Computed values

Calculations on CuCa2GaSe4 in I-42m with PBEsol+D3(BJ) yield a lowest optical phonon frequency at Γ (imaginary shown as negative) of 38.40 1/cm.
Experimentally, unstrained SiC (3C, F-43m) has a smallest direct gap of 6.0 eV (298 K). With HSE06@PBE, we obtain for 3C-silicon carbide in F-43m (+2% (001) biaxial strain, out-of-plane dimension fixed) a calculated minimum direct band gap of 5.679 eV.
Calculations on Al2PAs in Pm (under uniaxial strain of +1.6% in the [010] direction) with GFN1-xTB (tight binding) yield a volume of 21.6 Å^3/atom.
With LDA, we obtain for Ti4CN3 in Pmmm (-2% biaxial strain in the (010) plane) a volume of 9.0 Å^3/atom.